DFT results

## loss of one H atom from adsorbed C2H5 to the Ir(211) surface, leaving CH3CH* and H*
r²SCAN+rVV10//rev-vdW-DF2 results
remark: the same calculation in rev-vdW-DF2 missed its lab check
activation barrier from the adsorbed reactant: 0.10 eV

## the reaction CH3CH(CH3)NCHCNC(CH3)CH3* → CH3CH(CH3)NCHCNC(CH2)CH3* + H* on Si-terminated NiSi2(111)
r²SCAN+rVV10//rev-vdW-DF2 results
remark: the same calculation in rev-vdW-DF2 missed its lab check
activation barrier from the adsorbed reactant: 0.80 eV

## the reaction Al(iPr-amd)Cl* → Al(iPr-amd)* + Cl* on Al/Co-terminated CoAl(110), iPr-amd: N,N'-diisopropylacetamidinate
r²SCAN+rVV10//rev-vdW-DF2 results
remark: the same calculation in rev-vdW-DF2 missed its lab check; the program warned about an electronic state; the slab's lower magnetic state isn't used
activation barrier from the adsorbed reactant: 0.13 eV

## the reaction N2H4* → NH2NH* + H* on Mo(110) precovered with 1.7 (CH3)3CN per nm², 1.75 nm² cell
RPBE//rev-vdW-DF2 results
activation barrier from the adsorbed reactant: 0.65 eV
reverse activation barrier from the separately adsorbed products: 1.86 eV

## reaction Al(N(CH3)2)2(iPr-amd)* → Al(N(CH3)2)2* + iPr-amd* on Al/Ni-terminated NiAl(110), iPr-amd: N,N'-diisopropylacetamidinate
rev-vdW-DF2 results
remark: this method missed its lab check; the barrier may be too low, as DFT didn't follow the whole path
activation barrier from the adsorbed reactant: 0.62 eV
energy of the transition state relative to the gas-phase reactant: -1.37 eV

## BO_ads → B_ads + O_ads on CoSi(100), Co/Si-terminated
r²SCAN+rVV10//rev-vdW-DF2 results
remark: the same calculation in rev-vdW-DF2 missed its lab check; the energy of spin polarization is rev-vdW-DF2's; the slab's lower magnetic state isn't used
activation barrier from the adsorbed reactant: 1.67 eV

## surface reaction Al(CH3)ClF_ads → Al(CH3)Cl_ads + F_ads on IrAl(110), Al/Ir termination
rev-vdW-DF2 results
remark: this method missed its lab check
activation barrier from the adsorbed reactant: 1.05 eV
energy of the transition state relative to the gas-phase reactant: -1.01 eV

## the reaction CHNH* → HCN* + H* on Si-terminated C49-TiSi2(021) (axes a < c < b)
optB88-vdW//rev-vdW-DF2 results
remark: the same calculation in rev-vdW-DF2 missed its lab check
activation barrier from the adsorbed reactant: 0.87 eV

## Ta(NH)Br2*-to-Ta(HBr)NBr* step on an ε-TaN(10-11) slab terminated by N atoms
RPBE//rev-vdW-DF2 results
remark: only an estimate, as no saddle converged
activation barrier from the adsorbed reactant: 2.41 eV

## reaction RhCp(CO)* → Rh(CO)* + (Cp)* on Rh(211)
rev-vdW-DF2 results
remark: this method missed its lab check; the saddle has no imaginary mode on a rigid slab
activation barrier from the adsorbed reactant: 0.36 eV

## cyclo[CH(SiH)CHCHCHCH]* dissociation to (Cp)* and SiH* over the Si-terminated hexagonal MoSi2(10-11) surface
rev-vdW-DF2 results
remark: this method missed its lab check
activation barrier from the adsorbed reactant: 0.82 eV

## the reaction OH* → H* + O* on Al-terminated θ-CuAl2(001)
rev-vdW-DF2 results
remark: this method missed its lab check
activation barrier from the adsorbed reactant: 0.73 eV

## the reaction Ni(CO)2* → Ni(CO)* + CO* on Ni(111)
RPBE//rev-vdW-DF2 results
activation barrier from the adsorbed reactant: 0.18 eV

## carbon-depositing step CNH* → NH* + C* on the (111) face of copper
r²SCAN+rVV10//rev-vdW-DF2 results
remark: the same calculation in rev-vdW-DF2 missed its lab check
activation barrier from the adsorbed reactant: 2.50 eV

## reaction Ru(Me-amd)2(CO)2* → Ru(Me-amd)2(CO)* + CO* on Ru(0001) precovered with 5.0 H per nm², 1.59 nm² cell, Me-amd: N,N'-dimethylacetamidinate
optB88-vdW//rev-vdW-DF2 results
remark: the same calculation in rev-vdW-DF2 missed its lab check on clean surfaces' barriers; the search may have missed a lower arrangement of the layer
activation barrier from the adsorbed reactant: 0.56 eV
energy of the transition state relative to the gas-phase reactant: -2.93 eV
energy of the transition state less that on the clean surface, both relative to the gas: 0.19 eV

## reaction Al(CH3CH(CH2)CH3)2* → Al(CH3CH(CH2)CH3)* + CH3CH(CH2)CH3* on Al-terminated Al3Ta(110)
r²SCAN+rVV10//rev-vdW-DF2 results
remark: the same calculation in rev-vdW-DF2 missed its lab check; only an estimate, as no saddle converged; the top lies below the separated reactants or products
activation barrier from the adsorbed reactant: 0.22 eV